Ti$_3$Fe$_4$P$_4$ (space group Immm, orthorhombic)
functional: DFT-r2SCAN
Ti 3d projected DOS at the Fermi level (states/eV per Ti atom): 0.73
Fe 3d projected DOS at the Fermi level (states/eV per Fe atom): 0.85
P 3p projected DOS at the Fermi level (states/eV per P atom): 0.084

Y$_3$Pt$_2$Al$_3$ (space group Pnma, orthorhombic)
functional: DFT-r2SCAN
Y 4d projected DOS at the Fermi level (states/eV per Y atom): 0.97
Pt 5d projected DOS at the Fermi level (states/eV per Pt atom): 0.21
Al 3p projected DOS at the Fermi level (states/eV per Al atom): 0.65

Sc$_2$MgRh$_4$Zn (space group R$\bar{3}$m, rhombohedral)
functional: DFT-r2SCAN
Sc 3d projected DOS at the Fermi level (states/eV per Sc atom): 0.31
Rh 4d projected DOS at the Fermi level (states/eV per Rh atom): 0.39
Zn 3d projected DOS at the Fermi level (states/eV per Zn atom): 0.010

Ce2Ir3Cu (space group R-3m)
functional: DFT-r2SCAN
Ce 5d projected DOS at the Fermi level (states/eV per Ce atom): 0.56
Ce 4f projected DOS at the Fermi level (states/eV per Ce atom): 1.56
Ir 5d projected DOS at the Fermi level (states/eV per Ir atom): 0.35
Cu 3d projected DOS at the Fermi level (states/eV per Cu atom): 0.18

Y$_6$IrAs$_2$ (space group P$\bar{6}$2m, hexagonal)
functional: r²SCAN+rVV10
Y 4d projected DOS at the Fermi level (states/eV per Y atom): 0.43
Ir 5d projected DOS at the Fermi level (states/eV per Ir atom): 0.16
As 4s projected DOS at the Fermi level (states/eV per As atom): 0.007
As 4p projected DOS at the Fermi level (states/eV per As atom): 0.049

Ta$_3$Ru (space group P4/mmm, tetragonal)
functional: DFT-r2SCAN
Ta 5d projected DOS at the Fermi level (states/eV per Ta atom): 0.32
Ru 4d projected DOS at the Fermi level (states/eV per Ru atom): 0.25

MgRh8 (space group I4/mmm)
functional: DFT-r2SCAN
Rh 4d projected DOS at the Fermi level (states/eV per Rh atom): 1.43

FrPbSn (space group P4/nmm)
functional: DFT-r2SCAN
Pb 6s projected DOS at the Fermi level (states/eV per Pb atom): 0.084
Pb 6p projected DOS at the Fermi level (states/eV per Pb atom): 0.25
Sn 5s projected DOS at the Fermi level (states/eV per Sn atom): 0.012
Sn 5p projected DOS at the Fermi level (states/eV per Sn atom): 0.28